Crystal  Symmetry  Functional  Result
Li10Se4S  R-3m, no. 166  r²SCAN shifted to the HSE06 gap  index of refraction at 589 nm for light polarized perpendicular to the c-axis 2.07; index of refraction along c at a wavelength of 589 nm 2.08
BiCdBr  Cm, no. 8  r²SCAN+rVV10 shifted to the HSE06 gap  index of refraction at 589 nm almost perpendicular to the ab-plane 3.15; refractive index along the b axis at 589 nm 3.38; refractive index at 589 nm for light polarized at 8° to a 3.85
TbPS4  I41/acd  r²SCAN shifted to the HSE06 gap  index of refraction at 589 nm for light polarized perpendicular to the c-axis 2.45; index of refraction along c at a wavelength of 589 nm 2.51
ZnV2O(PO4)2  Pnma, no. 62  r²SCAN+U shifted to the HSE06 gap  index of refraction along a at a wavelength of 589 nm 1.90; refractive index along the b axis at 589 nm 2.00; index of refraction along c at a wavelength of 589 nm 1.87
C4H8ClN5  P-1, no. 2  r²SCAN+rVV10 shifted to the HSE06 gap  refractive index at 589 nm for light polarized at 53° to a 1.53; principal refractive index at 589 nm (axis inclined 32° to c) 1.80; refractive index at 589 nm for light polarized at 43° to a 1.95
V(SO4)F  P-1, no. 2  r²SCAN+U shifted to the HSE06 gap  refractive index at 589 nm for light polarized at 53° to a 1.70; refractive index at 589 nm for light polarized at 42° to a 1.74; principal refractive index at 589 nm (axis inclined 54° to c) 1.78
Fr3ICl2  P-3m1, no. 164  r²SCAN+rVV10 shifted to the HSE06 gap  index of refraction at 589 nm for light polarized perpendicular to the c-axis 1.70; index of refraction along c at a wavelength of 589 nm 1.71
Ga2(SO4)(TeO3)(OH)2  P21/m, no. 11  r²SCAN+rVV10 shifted to the HSE06 gap  principal refractive index at 589 nm (axis inclined 20° to c) 1.75; refractive index at 589 nm for light polarized at 16° to a 1.84; refractive index along the b axis at 589 nm 1.84
Ta3PoI7  P3m1, no. 156  r²SCAN shifted to the HSE06 gap + spin-orbit coupling  index of refraction at 589 nm for light polarized perpendicular to the c-axis 3.26; index of refraction along c at a wavelength of 589 nm 2.84
C14H13ClN2PdS  P-1  r²SCAN+rVV10 shifted to the HSE06 gap  refractive index at 589 nm for light polarized at 25° to a 1.72; index of refraction at 26° to the b-axis for a wavelength of 589 nm 2.27; principal refractive index at 589 nm (axis inclined 40° to c) 3.02
Fe6O7F5  C2, no. 5  r²SCAN+U shifted to the HSE06 gap  principal refractive index at 589 nm (axis inclined 27° to c) 2.02; refractive index along the b axis at 589 nm 3.12; refractive index at 589 nm for light polarized at 53° to a 3.19
TlBa2AcO5  Cmc21, no. 36  r²SCAN shifted to the HSE06 gap  index of refraction along a at a wavelength of 589 nm 2.10; refractive index along the b axis at 589 nm 2.13; index of refraction along c at a wavelength of 589 nm 2.13
NdTmH2Br4  P-6m2, no. 187  r²SCAN+rVV10 shifted to the HSE06 gap  index of refraction at 589 nm for light polarized perpendicular to the c-axis 2.18; index of refraction along c at a wavelength of 589 nm 2.08
BaCaReN3  P63/mmc, no. 194  r²SCAN shifted to the HSE06 gap  index of refraction at 589 nm for light polarized perpendicular to the c-axis 2.38; index of refraction along c at a wavelength of 589 nm 2.29
Ra3CoO5  I4/mcm, no. 140  r²SCAN+U shifted to the HSE06 gap  index of refraction at 589 nm for light polarized perpendicular to the c-axis 2.20; index of refraction along c at a wavelength of 589 nm 2.28
C6H4CdN4S2  P21/m, no. 11  r²SCAN+rVV10 shifted to the HSE06 gap  principal refractive index at 589 nm (axis inclined 18° to c) 1.70; refractive index along the b axis at 589 nm 1.82; refractive index at 589 nm for light polarized at 33° to a 2.22